clean copper (111) versus OH-terminated amorphous SiO2 (4.1 OH/nm²), initial uptake of tris(dimethylamino)silane after the inhibitor (dimethylamino)trimethylsilane (100 Pa; a full layer wherever it stays), at 10 Pa precursor by transition-state theory on rev-vdW-DF2//r²SCAN+rVV10 (no better than guessing on published processes) (remark: this method missed its lab check on sticking probabilities; first steps on ideal surfaces, not a film's selectivity; one patch of a glass that a learned potential made; the slab has a lower form; this approach missed its lab check on selectivity; uptake on Cu(111) may be too high; uptake on SiO2 is rough) -> log10 of the relative uptake rate on Cu(111) versus SiO2 at 150 °C 29.2, log10 of the relative uptake rate on Cu(111) versus SiO2 at 250 °C 24.1